Calculated properties

crystal & system & functional & remark & most-stable-site segregation energy, bulk RuAl same-site reference, negative when bound [eV] \\
\hline
CsCl-type RuAl bicrystal with Ni-for-Ru substitution at its Σ5 (310)[001] symmetric tilt boundary & 1.18 solute atoms per nm² & DFT (r2SCAN) & not checked against measurements; the solute's site lies off the boundary plane & 0.22 \\